| crystal | space group | case | method | remark | formation energy E_f [eV] |
|---|---|---|---|---|---|
| Mg3Zn5S5Se3 | P3m1 | neutral Se vacancy (site 1 of 3), 64-atom cell, from the pure elements | DFT-HSE06 | doubtful: it includes the strain energy of another functional's geometry | 3.71 |